{"compound": "Si₂C₃", "space_group": "No. 160", "method": "rev-vdW-DF2", "electronic DOS in a window of about ±0.2 eV centered on the Fermi energy [states/eV per atom]": 0.138}
{"compound": "CrCu₃", "space_group": "No. 139", "system": "in the CrAl₃ lattice", "method": "PET-OMat-S (machine-learned potential)", "bulk modulus B [GPa]": 62}
{"compound": "YAuSi", "space_group": "No. 194", "method": "rev-vdW-DF2", "electronic DOS in a window of about ±0.2 eV centered on the Fermi energy [states/eV per atom]": 0.391}
{"compound": "NbSeBr2", "space_group": "C2", "method": "DD-r²SCANH", "theoretical lowest direct band-gap energy E_dir [eV]": 1.947}
{"compound": "SrMnSi", "space_group": "No. 129", "method": "SevenNet-0 (machine-learned potential)", "formation energy per atom [eV atom⁻¹]": -0.3}
{"compound": "Pb₂YNbO₆", "space_group": "No. 12", "system": "in the Pb₂LaNbO₆ lattice", "method": "M06-SX", "strong-absorption onset (α = 10 μm⁻¹) [eV]": 4.554, "R at 589 nm [%]": 16.50, "589 nm refractive index": 2.368, "optical extinction coefficient at a wavelength of 589 nm": 0.000, "193 nm refractive index": 2.232, "optical extinction coefficient at a wavelength of 193 nm": 1.467}
{"compound": "MnCu₅Sb", "space_group": "No. 123", "method": "LDA", "formation energy per atom [eV atom⁻¹]": 0.2}
{"compound": "Cs2AgAuS2", "space_group": "P-6m2", "method": "LDA+SOC", "stiffness matrix element C44 [GPa]": 17.64, "ν_H": 0.352, "aggregate compressional wave velocity V_P [km/s]": 3.188, "v_t (polycrystal) [km/s]": 1.522, "θ_D from elastic constants [K]": 170.3}